{"compound": "Sc2TeSe3", "space_group": "P1", "system": "ε_biax = -4.5% in the (010) plane, all other strains zero", "method": "DFT-HSE06", "theoretical Eg [eV]": 0.65}
{"compound": "ZnGeO3", "space_group": "C2/c", "method": "rMS-RPBEl", "theoretical Eg [eV]": 2.21}